Calculated properties

| crystal | symmetry | case | method | remark | result |
|---|---|---|---|---|---|
| δ-Pd2Al3 | P-3m1, trigonal | ε_[1-100] = -2%, uniaxial | PBEsol | - | DOS within ~0.2 eV of EF 0.232 states/eV per atom; strain energy 3.658 meV atom⁻¹; tension-positive uniaxial stress -3.706 GPa |
| orthorhombic Sr4Al5Si | Amm2, orthorhombic | - | HSE06 | - | DOS within ~0.2 eV of EF 0.319 states/eV per atom |
| Dy2CuGa | P4/mmm | -2.25% uniaxial strain along [001] | LDA+U | not the ground state | DOS within ~0.2 eV of EF 2.836 states/eV per atom; average vF 0.979 10⁵ m/s; DOS spin polarization near EF -80.92 %; maximum local spin moment 4.461 μB |
| trigonal Hf3SSeTe4 | P3m1, trigonal | at 6 GPa | LDA | - | DOS within ~0.2 eV of EF 0.289 states/eV per atom |
| SiC | P-4m2 | +1% biaxial strain in the (001) plane | GFN1-xTB (tight binding) | - | DOS within ~0.2 eV of EF 0.360 states/eV per atom; strain energy 1.434 meV atom⁻¹; average of the two in-plane principal stresses (tension taken as positive) 1.548 GPa |
| monoclinic TiVN2 | C2/m, monoclinic | ε_[001] = -0.75%, uniaxial | r2SCAN | - | DOS within ~0.2 eV of EF 0.326 states/eV per atom; strain energy 0.761 meV atom⁻¹; tension-positive uniaxial stress -3.162 GPa |
| orthorhombic NiAg5 | Cmmm, orthorhombic | - | LDA | - | DOS within ~0.2 eV of EF 0.380 states/eV per atom |
| VPtGa | P63/mmc | - | r²SCAN+rVV10 | not the ground state; doubtful | DOS within ~0.2 eV of EF 1.035 states/eV per atom |
| cubic PtGa | Pm-3m, cubic | at the lattice parameters of PtAl | HSE06 | - | DOS within ~0.2 eV of EF 0.307 states/eV per atom; average vF 11.39 10⁵ m/s |
| D022 TaPd3 | I4/mmm, tetragonal | +1% biaxial strain in (110), no Poisson relaxation | r2SCAN | - | DOS within ~0.2 eV of EF 0.348 states/eV per atom; average vF 5.481 10⁵ m/s; strain energy 4.998 meV atom⁻¹; average of the two in-plane principal stresses (tension taken as positive) 5.080 GPa |
| Sc2TaCo | Imm2 | +2% biaxial strain in the (010) plane | r2SCAN | - | DOS within ~0.2 eV of EF 0.718 states/eV per atom; average vF 3.084 10⁵ m/s; strain energy 10.20 meV atom⁻¹; average of the two in-plane principal stresses (tension taken as positive) 4.358 GPa |
| tetragonal TiWN | P4/nmm, tetragonal | - | HSE06 | - | DOS within ~0.2 eV of EF 0.480 states/eV per atom; GH 144.5 GPa; Young's modulus (Voigt–Reuss–Hill average) 371.4 GPa; stiffness matrix element C11 474.9 GPa; stiffness matrix element C12 110.6 GPa; stiffness matrix element C13 227.3 GPa |
| orthorhombic TaV2C2 | Cmc21, orthorhombic | - | PBEsol | - | DOS within ~0.2 eV of EF 0.450 states/eV per atom |
| hexagonal Ti2MoRuN4 | P-6m2, hexagonal | - | HSE06 | - | DOS within ~0.2 eV of EF 0.381 states/eV per atom |
| orthorhombic Fe5CoPt4 | Cmmm, orthorhombic | - | mBEEF | - | DOS within ~0.2 eV of EF 0.726 states/eV per atom; DOS spin polarization near EF -55.98 %; maximum local spin moment 3.179 μB |
| HfAlGe | Cmcm | - | rMS-RPBEl | - | DOS within ~0.2 eV of EF 0.429 states/eV per atom |
| rhombohedral tin sesquiselenide (Sn2Se3) | R-3m, rhombohedral | - | optB86b-vdW | - | DOS within ~0.2 eV of EF 0.179 states/eV per atom |
| B20 chromium monogermanide | - | at 6 GPa | PBEsol | - | DOS within ~0.2 eV of EF 0.997 states/eV per atom; DOS spin polarization near EF 20.69 %; maximum local spin moment 0.607 μB |
| YAg | Cmcm | - | HSE12s | - | DOS within ~0.2 eV of EF 0.737 states/eV per atom; average vF 3.520 10⁵ m/s; GH 15.93 GPa; Young's modulus (Voigt–Reuss–Hill average) 43.95 GPa; Poisson's ratio from the Hill-averaged bulk and shear moduli 0.380; longitudinal acoustic velocity (polycrystalline average) 3.558 km/s |
| tetragonal LaIrGa5 | P4/mmm, tetragonal | - | LDA | - | DOS within ~0.2 eV of EF 0.317 states/eV per atom |
| CrRu3 | Pm-3m | - | WC | - | DOS within ~0.2 eV of EF 1.058 states/eV per atom; average vF 4.382 10⁵ m/s |
| PdCoPt4 | Pmmm | on the lattice of PdCoNi4 | PBEsol | - | DOS within ~0.2 eV of EF 1.145 states/eV per atom; DOS spin polarization near EF -2.27 %; maximum local spin moment 1.260 μB; magnetocrystalline anisotropy energy (positive for an easy axis) 0.027 meV atom⁻¹; magneto-crystalline anisotropy energy (MAE) per volume (positive values favour an easy axis) 0.382 MJ/m³; orbital part of the moment on the most strongly magnetic element -0.010 μB |
| tetragonal Y2BiC2 | I4/mmm, tetragonal | at the lattice parameters of Y2BiO2 | r2SCAN | - | DOS within ~0.2 eV of EF 0.727 states/eV per atom |
| C11b Ti2Pd | - | - | rev-vdW-DF2 | - | DOS within ~0.2 eV of EF 0.649 states/eV per atom; average vF 4.096 10⁵ m/s |
| trigonal platinum ditelluride (PtTe2) | P-3m1, trigonal | +2% biaxial strain in (0001), no Poisson relaxation | r2SCAN | - | DOS within ~0.2 eV of EF 0.396 states/eV per atom; average vF 4.777 10⁵ m/s; strain energy 12.13 meV atom⁻¹; average of the two in-plane principal stresses (tension taken as positive) 3.627 GPa |
| tetragonal KTiF2Cl2 | P4/mmm, tetragonal | - | PBEsol | - | DOS within ~0.2 eV of EF 0.405 states/eV per atom; DOS spin polarization near EF 99.87 %; maximum local spin moment 0.679 μB |
| rhombohedral TiMoRuCo3 | R3m, rhombohedral | - | r2SCAN | - | DOS within ~0.2 eV of EF 1.492 states/eV per atom |
| hexagonal disodium acetylide (NaC) | P-6m2, hexagonal | - | LDA | - | DOS within ~0.2 eV of EF 0.691 states/eV per atom; average vF 5.123 10⁵ m/s; total energy with respect to the I41/acd structure 1975 meV atom⁻¹ |
| SnIn2GeP4 | Fmm2 | -1.5% biaxial strain in the (001) plane | HSE06 | - | DOS within ~0.2 eV of EF 0.070 states/eV per atom |
| monoclinic IrCu4Al5 | C2/m, monoclinic | - | SCAN+rVV10 | - | DOS within ~0.2 eV of EF 0.265 states/eV per atom |
| monoclinic Pt2NiCu2Al5 | Cm, monoclinic | - | PBEsol | - | DOS within ~0.2 eV of EF 0.276 states/eV per atom |
| tetragonal Fe3InCd2 | P4/mmm, tetragonal | - | HSE06 | - | DOS within ~0.2 eV of EF 0.244 states/eV per atom; DOS spin polarization near EF -13.40 %; maximum local spin moment 3.238 μB |